Calculated properties

compound, symmetry, system, method, result
In7N3P3As, "Cm, no. 8", "Si_In (site 1 of 7), 7.14% Si", r2SCAN meta-GGA, density of states within about 0.4 eV of the Fermi level 0.109 states/eV per atom
GaAl5N6, "P3m1, no. 156", "neutral Vac_N (site 2 of 6), 48-atom cell", DFT (PBEsol), calculated widest gap near the Fermi level 2.445 eV; calculated gap between filled and empty levels 0.000 eV